Relaxed structures from a DFT study of the etch step XeF2(g) → 2 F (each on 1 Ge) + Xe (near the surface, with no covalent bond to it) (XeF2 breaking its Xe-F bond) on bare Ge(111), with adatoms and rest atoms (2×2)

They can include metastable forms, forms that only their symmetry keeps from distorting, and reference structures, such as a clean host or a free molecule. Many lattices were held, and may come from another functional. Learned potentials proposed many of the starting structures, and made any amorphous part.

A slab (2 F, 75 Ge, 12 H and 1 Xe atoms), relaxed in r2SCAN+rVV10 with the first 36 atoms held:
90
Lattice="13.8561 0 0 -6.928 11.9997 0 0 0 30" pbc="T T F"
H 0.021 0.011 6.003
H 6.934 0.01 6
H 3.463 1.998 6.003
H 10.391 2.024 6.003
H 0.006 4.01 6
H 6.949 4.011 6.003
H 3.463 6.024 6.003
H 10.391 5.998 6.003
H 0.022 8.011 6.003
H 6.934 8.01 6
H -3.465 10.024 6.003
H 3.463 9.998 6.003
Ge 0 0 7.544
Ge 6.928 0 7.544
Ge 3.464 2 7.544
Ge 10.392 2 7.544
Ge 0 4 7.544
Ge 6.928 4 7.544
Ge -3.464 6 7.544
Ge 3.464 6 7.544
Ge 0 8 7.544
Ge 6.928 8 7.544
Ge -3.464 10 7.544
Ge 3.464 10 7.544
Ge 4.619 0 8.36
Ge 11.547 0 8.36
Ge 1.155 2 8.36
Ge 8.083 2 8.36
Ge -2.309 4 8.36
Ge 4.619 4 8.36
Ge 1.155 6 8.36
Ge 8.083 6 8.36
Ge -2.309 8 8.36
Ge 4.619 8 8.36
Ge -5.773 10 8.36
Ge 1.155 10 8.36
Ge 4.706 0.003 10.799
Ge 8.045 1.936 10.799
Ge 1.121 2.075 10.796
Ge -2.231 4.008 10.797
Ge 4.62 4.004 10.842
Ge 1.116 5.935 10.801
Ge 8.042 6.078 10.799
Ge -2.309 8.003 10.843
Ge 4.703 8.004 10.8
Ge 8.045 9.935 10.801
Ge 1.115 10.072 10.8
Ge 4.618 11.996 10.84
Ge 2.315 0.003 11.236
Ge 9.235 4.007 11.239
Ge 2.312 8.002 11.244
Ge 9.254 0.001 11.736
Ge 5.767 2.019 11.738
Ge 12.693 1.987 11.714
Ge 2.328 4.003 11.737
Ge -1.162 6.017 11.74
Ge 5.765 5.987 11.742
Ge -4.6 8.003 11.743
Ge -1.162 9.986 11.741
Ge 5.767 10.015 11.744
Ge 2.325 0.02 13.622
Ge 9.237 4.03 13.622
Ge 2.315 8.022 13.632
Ge 9.071 0.008 14.24
Ge 5.864 1.866 14.244
Ge -1.077 2.152 14.206
Ge 2.146 4.01 14.24
Ge -1.068 5.867 14.247
Ge 5.858 6.151 14.25
Ge -1.072 10.15 14.249
Ge 9.07 8.009 14.251
Ge 5.861 9.862 14.25
Ge 0.104 0.008 14.757
Ge 3.421 1.926 14.788
Ge 10.332 2.103 14.751
Ge 7.034 4.008 14.786
Ge 10.348 5.921 14.792
Ge 3.412 6.097 14.781
Ge 0.104 8.007 14.79
Ge 3.419 9.923 14.796
Ge -3.518 10.1 14.786
Ge 6.93 0.006 15.501
Ge -0.005 3.994 15.478
Ge 6.926 8.005 15.515
Ge 2.301 0.012 16.209
Ge 9.264 3.996 16.229
Ge 2.311 8.001 16.226
F 5.941 11.353 17.896
Xe 12.184 1.247 18.026
F 11.461 3.126 18.177

A slab (2 F, 75 Ge, 12 H and 1 Xe atoms), relaxed in r2SCAN+rVV10 with the first 36 atoms held:
90
Lattice="13.8561 0 0 -6.928 11.9997 0 0 0 30" pbc="T T F"
H 0.021 0.011 6.003
H 6.934 0.01 6
H 3.463 1.998 6.003
H 10.391 2.024 6.003
H 0.006 4.01 6
H 6.949 4.011 6.003
H 3.463 6.024 6.003
H 10.391 5.998 6.003
H 0.022 8.011 6.003
H 6.934 8.01 6
H -3.465 10.024 6.003
H 3.463 9.998 6.003
Ge 0 0 7.544
Ge 6.928 0 7.544
Ge 3.464 2 7.544
Ge 10.392 2 7.544
Ge 0 4 7.544
Ge 6.928 4 7.544
Ge -3.464 6 7.544
Ge 3.464 6 7.544
Ge 0 8 7.544
Ge 6.928 8 7.544
Ge -3.464 10 7.544
Ge 3.464 10 7.544
Ge 4.619 0 8.36
Ge 11.547 0 8.36
Ge 1.155 2 8.36
Ge 8.083 2 8.36
Ge -2.309 4 8.36
Ge 4.619 4 8.36
Ge 1.155 6 8.36
Ge 8.083 6 8.36
Ge -2.309 8 8.36
Ge 4.619 8 8.36
Ge -5.773 10 8.36
Ge 1.155 10 8.36
Ge 4.694 0.015 10.793
Ge 8.043 1.943 10.793
Ge 1.133 2.042 10.787
Ge -2.258 4 10.788
Ge 4.659 4.003 10.839
Ge 1.125 5.944 10.807
Ge 8.058 6.075 10.793
Ge -2.325 8.038 10.841
Ge 4.713 8.008 10.814
Ge 8.06 9.94 10.793
Ge 1.115 10.08 10.814
Ge 4.61 11.977 10.837
Ge 9.222 4.004 11.265
Ge 2.32 8.011 11.257
Ge -4.605 11.99 11.282
Ge 12.692 1.978 11.681
Ge 2.345 3.99 11.684
Ge -1.178 6.026 11.684
Ge 9.255 0.015 11.755
Ge 5.774 2.012 11.77
Ge 5.783 5.992 11.755
Ge -4.606 8.007 11.771
Ge -1.165 10.005 11.757
Ge 5.787 10.021 11.759
Ge 2.327 0.003 13.613
Ge 9.229 4.019 13.594
Ge 2.336 8.062 13.655
Ge 12.658 1.92 14.208
Ge 2.407 3.984 14.212
Ge -1.215 6.076 14.212
Ge 9.076 0.038 14.272
Ge 5.87 1.883 14.293
Ge 5.908 6.141 14.273
Ge 9.09 8.027 14.29
Ge 5.889 9.88 14.277
Ge -1.102 10.185 14.276
Ge 0.003 4.002 14.459
Ge 3.46 6.165 14.828
Ge 0.141 8.079 14.84
Ge 3.442 9.959 14.806
Ge 3.425 1.791 14.911
Ge 10.249 2.179 14.882
Ge 7.101 4.002 14.857
Ge 10.229 5.86 14.894
Ge -3.547 10.15 14.867
Ge -6.702 11.964 14.904
Ge 6.937 0.012 15.535
Ge 6.938 8.012 15.534
Ge 2.338 8.04 16.279
Ge 9.225 4.012 16.452
Ge -4.599 11.99 16.47
Xe -0.142 3.726 17.758
F 2.259 0.102 18.23
F 9.374 4.02 18.218
